First-principles data

Si0.5Ge0.5(100)-(2×1), with one H on each dimer atom, etch step (*Ge)GeH3 + *Ge-H → *Ge + *Ge + GeH4(g) (GeH4 leaving, with a neighbour's H; once the site has reacted with 2 H2), 1.22 nm² cell
functional: HSE06-D3(BJ)//r2SCAN+rVV10
remark: its k-points omit Γ, so the gap may be too wide; one random arrangement of the alloy
theoretical thin-slab bandgap (before the etch step, surface states included): 2.19 eV
energy of the highest occupied state of the initial slab, referenced to vacuum: -5.31 eV
LUMO level of the slab before the etch step (E_vac = 0): -3.12 eV
theoretical Eg of the thin slab at the TS, surface states included: 0.92 eV

α-cristobalite SiO₂(101) with a single-silanol surface concentration of 4.9 × 10¹⁴ cm⁻², reaction B-O-H* + GaMe3 → B-O-GaMe2* + CH4 (next cycle's ligand exchange; following O-H* + BCl3 → O-BCl2* + HCl and then O-BCl2* + H2O → O-BCl(OH)* + HCl and then O-BCl(OH)* + H2O → O-B(OH)2* + HCl; the grafted B is bonded to one O of the surface), simulation cell of area 1.63 nm²
functional: HSE06-D3(BJ)//r2SCAN+rVV10
theoretical electronic gap of the thin slab model with its surface states prior to the reaction step: 7.70 eV
energy of the slab's highest occupied state with respect to vacuum prior to reaction: -8.98 eV
vacuum-aligned lowest empty level of the slab before the surface reaction: -1.28 eV
theoretical thin-slab Eg at the TS including surface states: 6.22 eV
theoretical E_gap (thin slab, incl. surface states, after reaction, any gas product removed): 6.30 eV
highest occupied level of the slab relative to the vacuum level after the reaction and removal of any gaseous product: -7.41 eV

β-Si₃N₄(0001) slab with 6.0 NH₂ and 6.0 NH surface sites per nm², reaction Ga-N-H* + AlMe3 → Ga-N-AlMe2* + CH4 (next cycle's ligand exchange; following N-H* + GaMe3 → N-GaMe2* + CH4 and then N-GaMe2* + NH3 → N-GaMe(NH2)* + CH4 and then N-GaMe(NH2)* + NH3 → N-Ga(NH2)2* + CH4; the grafted Ga is bonded to one N and one NH2 of the surface), simulation cell of area 1.50 nm²
functional: HSE06-D3(BJ)//r2SCAN+rVV10
theoretical electronic gap of the thin slab model with its surface states prior to the reaction step: 4.24 eV
energy of the slab's highest occupied state with respect to vacuum prior to reaction: -5.10 eV
vacuum-aligned lowest empty level of the slab before the surface reaction: -0.86 eV
theoretical thin-slab Eg at the TS including surface states: 4.34 eV
theoretical E_gap (thin slab, incl. surface states, after reaction, any gas product removed): 4.25 eV
highest occupied level of the slab relative to the vacuum level after the reaction and removal of any gaseous product: -5.21 eV

Ge(111) with a monolayer of H (one on each outermost Ge atom), etch step (*Ge)SiH2Cl + HCl(g) → *GeH + SiH2Cl2(g) (HCl breaking the last Si-Ge back bond), in-plane cell area of 1.25 nm²
functional: HSE06-D3(BJ)//r2SCAN+rVV10
remark: its k-points omit Γ, so the gap may be too wide
theoretical thin-slab bandgap (before the etch step, surface states included): 1.82 eV
energy of the highest occupied state of the initial slab, referenced to vacuum: -5.01 eV
LUMO level of the slab before the etch step (E_vac = 0): -3.19 eV
theoretical Eg of the thin slab at the TS, surface states included: 1.82 eV
theoretical gap between the highest occupied and lowest unoccupied levels of the thin slab, surface states included, after the step and loss of any gaseous product: 1.82 eV
highest occupied energy level of the slab relative to vacuum after the reaction step and removal of any gaseous product: -4.87 eV